DFT results

HSE06 hybrid DFT predicts that Pt substituting for Ag in AuAgIn4 (P4/mmm) (1 in 4) has a substitutional energy of -1.8 eV.